r2SCAN+rVV10 gives diethyl disulfide adsorbed on bare Cu(111) (0.88 nm² cell) (remark: crowded by its periodic images) a minimum S(molecule)–Cu(surface) distance of 2.32 Å and a net Bader charge of the adsorbed molecule of 0.06 e.